DFT results

RPBE run on Si DB backed by three Si atoms near the Si(001)/HfO2 interface, 0.7 Å into the Si from interface 2, the lower (001) face of Si against HfO2, total charge 0, reaction: Si-H + H2O → Si-OH + H2 (remark: one path at one site in one model; an end point may not be fully relaxed; more than one step, with one saddle converged; not checked against measurements) finished: relative energy of the transition structure (zero: neutral passivated defect alone + gaseous H2O) = 0.65 eV